First-principles data

1. CaHf(PO4)2 [C2/m]: HSE net spin moment 0.00 Bohr magnetons per atom
2. Cs2RbTlBr6 [Fm-3m]: HSEsol net spin moment 0.00 Bohr magnetons per atom
3. WCl3 [R-3c]: r²SCAN+U+rVV10 E_form -1.02 eV per atom
4. SnP2S6 [#146]: HSE06+D3 computed minimum direct band gap 2.44 eV, mass density 3.20 g/cc, energy relative to the most stable decomposition products -45 meV atom⁻¹
5. K2Mn3S4 [#8]: r²SCAN computed energy gap 1.68 eV
6. Rb2MnCl5 [#123]: HSE HSE06 band gap reduction on ferromagnetic spin alignment 1.29 eV, HSE06 band gap in the ferromagnetic state 0.96 eV
7. Ba4CaZr3O11 [#38]: r²SCAN cell volume per atom 16.4 Å³ per atom
8. Y4SbO4Br [#65]: diffusion Monte Carlo on cohesion (with LDA's fixed nodes, against r²SCAN+rVV10) DMC correction to E_coh -0.02 eV per atom
9. Sr4HgS5 [#12], without spin polarization: r²SCAN E_form -2.00 eV per atom
10. Tl2TiCl5 [P4/mmm]: r²SCAN linear response, mean field mean-field Néel temperature T_N from linear-response theory 69 K
11. nickel sesquioxide [#12]: r²SCAN+U E_form -0.86 eV per atom [observed: Ni2O3 (phase not stated): formation enthalpy -489.5 kJ/mol, or -1.015 eV/atom]
12. HfNbMo [#91]: GGA-PBE modulus of elasticity in shear 56 GPa, E-modulus 151 GPa
13. Mn4Mo3O13 [P-43m]: r²SCAN+U net spin moment 0.00 Bohr magnetons per atom
14. Li3OsO4 [#13], (010) face: learned potential, on a structure that it relaxed and DFT didn't MLIP adsorption energy E_ads of H at the MLIP-relaxed geometry -0.76 eV
15. Ca3Co2O5Br2 [#139]: r²SCAN linear response, Monte Carlo T_N (linear response) 615 K
16. Zr2N [#136]: r²SCAN mass density 6.74 g/cc, energy relative to the most stable decomposition products -34 meV atom⁻¹, cohesive energy (E_coh) 6.77 eV per atom, electronic density of states at the Fermi level N(EF) 0.43 per eV per atom